- AlGaYN$_3$ in Imm2, in the unit cell of ScGaAlN$_3$: PBE minimum optical phonon frequency ω$_{min}$ at the Γ point (imaginary modes negative) -139.7 cm^-1, relative permittivity ε$_r$ (electronic contribution, averaged over directions) 7.749, n$_∞$ (orientational average) 2.784
- ZrPbSr$_2$O$_6$ in Fm-3m, pressurized to 5 GPa: r2SCAN minimum optical phonon frequency ω$_{min}$ at the Γ point (imaginary modes negative) -198.6 cm^-1
- 2H-SiC, uniaxially strained by -1% along [0001]: PBE minimum optical phonon frequency ω$_{min}$ at the Γ point (imaginary modes negative) 256.8 cm^-1, relative permittivity ε$_r$ (electronic contribution, averaged over directions) 7.047; vs measured: unstrained SiC (2H, P63mc): electronic permittivity 6.51 (in the basal plane)
- CrFeLaO₄ in R3m: PET-OMat-S (machine-learned potential) minimum optical phonon frequency ω$_{min}$ at the Γ point (imaginary modes negative) 93.59 cm^-1
- SiO$_2$ in I4$_1$/amd, biaxial ε$_∥$ = +3%, (100) plane: PBEsol minimum optical phonon frequency ω$_{min}$ at the Γ point (imaginary modes negative) 306.9 cm^-1, relative permittivity ε$_r$ (electronic contribution, averaged over directions) 3.307; vs measured: unstrained SiO2 (phase not stated): electronic permittivity 2.3 (square of refractive index)
- Al2PAs in R3m: GFN1-xTB (tight binding) minimum optical phonon frequency ω$_{min}$ at the Γ point (imaginary modes negative) 66.57 cm^-1
- Cd2SeTe in P3m1, +1.5% biaxial strain in the (0001) plane: bond-order (force field) minimum optical phonon frequency ω$_{min}$ at the Γ point (imaginary modes negative) 56.50 cm^-1
- PdCuSn2 in P3m1: MACE-MPA-0 (machine-learned potential) minimum optical phonon frequency ω$_{min}$ at the Γ point (imaginary modes negative) 39.85 cm^-1
- TiZrS$_4$ in P-3m1, biaxial ε$_∥$ = -2.4%, (0001) plane: LDA minimum optical phonon frequency ω$_{min}$ at the Γ point (imaginary modes negative) 45.41 cm^-1
- Bi$_2$O$_2$Se in I4/mmm: PBEsol minimum optical phonon frequency ω$_{min}$ at the Γ point (imaginary modes negative) 55.50 cm^-1
- CsCl-type ZnLa in Pm-3m, biaxial ε$_∥$ = -2%, (111) plane: PET-OMAD-S (machine-learned potential) minimum optical phonon frequency ω$_{min}$ at the Γ point (imaginary modes negative) 113.6 cm^-1
- LuScO$_3$ in R-3c: PBE minimum optical phonon frequency ω$_{min}$ at the Γ point (imaginary modes negative) -237.8 cm^-1